Q: What does r2SCAN+rVV10 give for CaB2ZrO6 (space group R-3c, No. 167)?
A: The V/N is 11.3 Å3/atom.

Q: What does MACE-MPA-0 (machine-learned potential) give for ordered HgSe0.75S0.25 (space group Amm2, No. 38) (at 4 GPa)?
A: The V/N is 28.8 Å3/atom.

Q: What does r²SCAN give for Zr2TaC3 (space group P-3m1)?
A: The V/N is 12.4 Å3/atom.

Q: What does DFT-LDA give for ordered In0.6Al0.4Sb0.4As0.6 (space group R3m, No. 160)?
A: The V/N is 27.9 Å3/atom.

Q: What does SevenNet-0 (machine-learned potential) give for Mn4Pd3Pt (space group I4/mmm, No. 139) (-1.2% uniaxial strain along [100])?
A: The V/N is 15.2 Å3/atom.

Q: What does HSE12s give for SnPb2Se2Te (space group Immm, No. 71)?
A: The V/N is 30.2 Å3/atom.

Q: What does GGA-PBEsol give for Zn3Be3SeTe5 (space group P3m1, No. 156)?
A: The V/N is 24.0 Å3/atom.

Task: estimate the HSE result for PtLi2K2O4 (space group C2/m, No. 12) (+1% uniaxial strain along [001]).
Answer: V/N 12.1 Å3/atom

Q: What does HSE give for SnScMg2 (space group P4/mmm, No. 123) (at 4 GPa)?
A: The V/N is 20.5 Å3/atom.

Q: What does N12 give for ordered PbSnS1.5Se0.5 (space group Cm, No. 8)?
A: The V/N is 26.0 Å3/atom.

Task: estimate the PET-OMAD-S (machine-learned potential) result for La2Pd2PBiO2 (space group P4mm, No. 99) (remark: doubtful: it relaxed to a cell whose proportions differ from the given one's by over 8%).
Answer: V/N 18.9 Å3/atom

Q: What does SevenNet-0 (machine-learned potential) give for Li2GeSeTe (space group P21/m)?
A: The V/N is 23.4 Å3/atom.